Simulation summary

The etch step (*Si)2(*SiH)Si• + COF2(g) → (*Si)2(*SiH)SiF + COF(g) (the dangling bond taking F from COF2) on Si(100)-(2×1), with one H on each dimer atom (1.18 nm² cell) was studied in RPBE//r2SCAN+rVV10 (remark: r2SCAN+rVV10 missed its lab check on barriers; semilocal DFT tends to lower or remove radicals' barriers), where its ΔE‡ relative to the adsorbed reactants equals 0.99 eV, its ΔETS vs. isolated reactants equals 1.15 eV, its E(TS) − E(adsorbed products) equals 1.45 eV and its overall Ea (max. rise from any state to a later one, incl. desorption) equals 1.15 eV.